DFT results

[Mo(C6H4O2)(H2O)4]+ (solvent: water), octahedral, quartet, ligand bound by 2 phenolic O; ligand, in any protonation state: catecholate by B3LYP-D4/C-PCM with no outer waters (remark: a structure keeps a stray imaginary mode) → bond length Mo–O(phenolic) 2.034 Å, d_min(Mo–OH2) 2.175 Å, greatest molybdenum–oxygen bond length to an aqua ligand 2.219 Å